## In1 Mo1 Nb2 [P4/mmm]
DFT-r2SCAN results
formation enthalpy: -0.05 eV per atom

## FeIrCuGa [F-43m]
DFT-r2SCAN results
volume-normalized absorption cross section of a small nanosphere in water (400–700 nm): 14 μm²/μm³
volume-normalized absorption cross section of a small nanosphere in water (700–1350 nm): 6.3 μm²/μm³

## Sc2Ni2Au [P4/mbm]
DFT-r2SCAN results
atomic volume: 16.0 A^3/atom

## P2 Pb2 Ra1 [R$\bar{3}$m]
r²SCAN+rVV10 shifted to the HSE06 gap results
calculated onset energy in excess of the band gap E$_g$: 0.50 eV
direct absorption edge (α = 10 μm⁻¹): 1.62 eV
α$_{dir}$(589 nm): 17 per μm
limiting efficiency of a 0.5-micrometre-thick solar cell based on the direct absorption spectrum: 7.9 %

## Cr1 Rb1 S2 [R$\bar{3}$m]
r²SCAN with spin–orbit coupling results
magnetocrystalline anisotropy energy per unit volume: -0.037 MJ/m³
magnetic anisotropy ΔE: -0.020 meV per magnetic atom
spin magnetization μ₀M: 0.40 T

## Rb2W2O7 [Pbam]
r²SCAN with spin–orbit coupling results
valence-band spin splitting: 0.00 meV
linear-in-k valence-band spin-splitting parameter: 0.00 eV Å
spin splitting of the conduction band: 0.00 meV
spin-splitting coefficient α for conduction electrons: 0.00 eV Å

## FrZnCmS$_3$ [Cmcm]
r²SCAN+rVV10 results
atomic volume: 28.3 A^3/atom

## Nb3 O6 Ti1 [R$\bar{3}$]
r²SCAN+U results
conduction-band effective mass: 3.60 m0

## Ce(SO4)(OH) [P21/c]
r²SCAN+U shifted to the HSE06 gap results
direct absorption edge (α = 1 μm⁻¹): 4.64 eV
calculated onset energy in excess of the band gap E$_g$: 0.01 eV
direct absorption edge (α = 10 μm⁻¹): 7.50 eV
α$_{dir}$(589 nm): 0.00 per μm
limiting efficiency of a 0.5-micrometre-thick solar cell based on the direct absorption spectrum: 0.0 %

## Pb2SnAs2S6 [P-3], 119Sn Mössbauer spectrum
r²SCAN+rVV10 results
Sn isomer shift relative to CaSnO$_3$ or SnO$_2$: 3.98 mm/s
quadrupole splitting (QS) at the Sn site: 0.06 mm/s
principal EFG component V$_{zz}$ at the Sn site: -0.75 ×10²¹ V/m²
electric field gradient asymmetry η at the tin nucleus: 0.00

## H5 Li2 Ni1 [Cmcm]
DFT-r2SCAN results
atomic volume: 8.0 A^3/atom

## Bi1 F1 O3 Te1 [Pca2$_1$]
DFT-r2SCAN results
Te 5p orbital occupancy per atom: 1.9
VBM-referenced center of mass of the occupied Te 5p partial DOS: -4.08 eV
O 2p orbital occupancy per atom: 5.0
VBM-referenced center of mass of the occupied O 2p partial DOS: -2.63 eV
F 2p orbital occupancy per atom: 5.7
VBM-referenced center of mass of the occupied F 2p partial DOS: -3.16 eV

## TiPd15Sn4 [P4/mmm]
DFT-r2SCAN results
Ti 3d orbital occupancy per atom: 2.6
occupied Ti 3d band centre relative to E$_F$: -2.64 eV
Pd 4d orbital occupancy per atom: 9.3
occupied Pd 4d band centre relative to E$_F$: -2.97 eV
Sn 5s orbital occupancy per atom: 1.4
occupied Sn 5s band centre relative to E$_F$: -7.70 eV

## In6 Pd4 Y1 [I$\bar{4}$2m]
DFT-r2SCAN results
Re(ε) at 633 nm: 2.0
dielectric loss factor ε″ at 633 nm wavelength: 26

## SrMgSbBr [R-3m]
r²SCAN+rVV10 shifted to the HSE06 gap results
calculated onset energy in excess of the band gap E$_g$: 0.78 eV
direct absorption edge (α = 10 μm⁻¹): 3.21 eV
α$_{dir}$(589 nm): 0.00 per μm
limiting efficiency of a 0.5-micrometre-thick solar cell based on the direct absorption spectrum: 5.0 %

## Eu1 O2 S2 Sr1 Zn2 [P3m1]
DFT-HSE06 results
calculated bandgap energy: 0.98 eV